{"compound": "Nb2Te4O13", "space_group": "P-1", "method": "DFT (r2SCAN)", "ρ [g/cc]": 5.37, "signed distance to the hull of all other phases (positive above) [meV/atom]": -13, "energy of cohesion [eV atom⁻¹]": 4.84}
{"compound": "ZnTiNb2O8", "space_group": "P2", "method": "DFT (r2SCAN)", "ρ [g/cc]": 5.36, "signed distance to the hull of all other phases (positive above) [meV/atom]": 15, "energy of cohesion [eV atom⁻¹]": 6.28}